Simulation summary

Formula & Symmetry & Case & Functional & Result \\
\hline
SnSi2O6 & C222, no. 21 & - & r²SCAN & ΔE_f -2.46 eV per atom \\
VNbO5 & Cm, no. 8 & P = 4 GPa & GGA-PBEsol & mean atomic volume 12.6 Å3/atom \\
Cu3Zn3Si2 & Pmmm, no. 47 & P = 8 GPa & GGA-PBEsol & lattice constant a 3.645 angstrom; unit-cell parameter b 3.655 angstrom; unit-cell edge length c 7.265 angstrom; D_calc 7.598 g cm⁻³; mean nearest-neighbour (NN) spacing 2.545 angstrom; mean bond length between the Cu site and its 12 nearest neighbours 2.569 angstrom \\
Ga7P5As2 & R3m, no. 160 & biaxially strained by +3% in the (10-10) plane, cell otherwise fixed & HSE & theoretical energy band gap 1.29 eV \\